{"formula": "Ca2MgSbAs", "sg": "Cmc21", "xc": "r²SCAN+rVV10", "per-axis rms displacement of Ca atoms from equilibrium at 0 K [Å]": 0.055, "per-axis rms displacement of Mg atoms from equilibrium at 0 K [Å]": 0.058, "per-axis rms displacement of Sb atoms from equilibrium at 0 K [Å]": 0.039, "per-axis rms displacement of As atoms from equilibrium at 0 K [Å]": 0.045}
{"formula": "C16H10CdN6S2", "sg": "P-1", "xc": "r²SCAN+rVV10", "per-axis rms displacement of Cd atoms from equilibrium at 0 K [Å]": 0.047, "per-axis rms displacement of C atoms from equilibrium at 0 K [Å]": 0.065, "per-axis rms displacement of N atoms from equilibrium at 0 K [Å]": 0.072, "per-axis rms displacement of H atoms from equilibrium at 0 K [Å]": 0.136, "per-axis rms displacement of S atoms from equilibrium at 0 K [Å]": 0.067}
{"formula": "Ca3H2Sn", "sg": "Cmcm, No. 63", "xc": "DFT (r2SCAN)", "per-axis rms displacement of Ca atoms from equilibrium at 0 K [Å]": 0.057, "per-axis rms displacement of Sn atoms from equilibrium at 0 K [Å]": 0.043, "per-axis rms displacement of H atoms from equilibrium at 0 K [Å]": 0.134}
{"formula": "CsFe2S3", "sg": "Cmcm, No. 63", "xc": "r²SCAN+rVV10", "per-axis rms displacement of Cs atoms from equilibrium at 0 K [Å]": 0.048, "per-axis rms displacement of Fe atoms from equilibrium at 0 K [Å]": 0.047, "per-axis rms displacement of S atoms from equilibrium at 0 K [Å]": 0.057}
{"formula": "As2InO8Sc", "sg": "I-4m2, No. 119", "xc": "DFT (r2SCAN)", "per-axis rms displacement of Sc atoms from equilibrium at 0 K [Å]": 0.041, "per-axis rms displacement of In atoms from equilibrium at 0 K [Å]": 0.033, "per-axis rms displacement of As atoms from equilibrium at 0 K [Å]": 0.033, "per-axis rms displacement of O atoms from equilibrium at 0 K [Å]": 0.058}
{"formula": "Ba5S4Se", "sg": "Immm, No. 71", "xc": "r²SCAN+rVV10", "per-axis rms displacement of Ba atoms from equilibrium at 0 K [Å]": 0.039, "per-axis rms displacement of Se atoms from equilibrium at 0 K [Å]": 0.045, "per-axis rms displacement of S atoms from equilibrium at 0 K [Å]": 0.057}
{"formula": "Cu2Nd4O7", "sg": "C2/m, No. 12", "xc": "DFT (r2SCAN)", "per-axis rms displacement of Nd atoms from equilibrium at 0 K [Å]": 0.032, "per-axis rms displacement of Cu atoms from equilibrium at 0 K [Å]": 0.047, "per-axis rms displacement of O atoms from equilibrium at 0 K [Å]": 0.059}
{"formula": "sodalite (Al3ClNa4O12Si3)", "xc": "DFT (r2SCAN)", "per-axis rms displacement of Na atoms from equilibrium at 0 K [Å]": 0.069, "per-axis rms displacement of Al atoms from equilibrium at 0 K [Å]": 0.045, "per-axis rms displacement of Si atoms from equilibrium at 0 K [Å]": 0.042, "per-axis rms displacement of O atoms from equilibrium at 0 K [Å]": 0.060, "per-axis rms displacement of Cl atoms from equilibrium at 0 K [Å]": 0.067}